BaMgAl3 [I-4m2]; PBEsol+D3(BJ); near-Fermi-level density of states (DOS, window half-width ≈ 0.2 eV): 0.346 states/eV per atom